Calculated properties

Within HSE06 hybrid DFT, MgNa2S4Sn (C2) is found to have a calculated energy band gap of 3.0 eV.